Calculated properties

| Compound | Case | Method | Remark | Trap charge state in equilibrium with E$_{F}$ at E$_{v}$ of 4H-SiC [e] | Defect charge state with the Fermi level at the conduction band edge of 4H-SiC [e] |
|---|---|---|---|---|---|
| Si vacancy near the SiO$_{2}$/4H-SiC interface, with SiO$_{2}$ on both polar faces | SiO$_{2}$/4H-SiC(0001) (Si face) interface 1, site in the 4H-SiC 5.8 Å from the interface, 4 C neighbours | HISS | one site in one model; shallow levels aren't counted; the defect moves or rebonds away from this site | 2 | -3 |
| an O vacancy near the interface of Al2O3 on 4H-SiC(0001) | 4.3 Å into the amorphous Al2O3 from interface 2, the C face, (000-1), of 4H-SiC against Al2O3, at a site bonded to 3 Al | r2SCAN | one site in one model; shallow levels aren't counted; a lower structure may be missing | 2 | 0.00 |